Calculated properties

compound  case  theory  remark  result
acid ionization of [Bi(NH₂OH)(H₂O)₇]³⁺ in water to H⁺ and the conjugate base [Bi(NH₂OH)(OH)(H₂O)₆]²⁺  ligand, in any protonation state: hydroxylamine  DLPNO-CCSD(T)/CBS//B3LYP-D4 plus ωB97M-V/SMD solvation with no outer waters and a literature proton hydration energy  the same calculation in ωB97M-V/SMD missed its lab check; the method's mean absolute error on like measurements is 4.4 log units  dissociation constant (pKa, 25 °C) 0.9
amorphous ternary oxide containing indium and zinc in a mole ratio of 1 to 2  Zn atom (bonded to 5 O at 1.93 to 2.24 Å), defect-free quenched configuration #7  r2SCAN meta-GGA  such values missed their lab check; a learned potential made the glass  ⁶⁷Zn C_Q -28.6 MHz; asymmetry η_Q of the quadrupole coupling tensor 0.74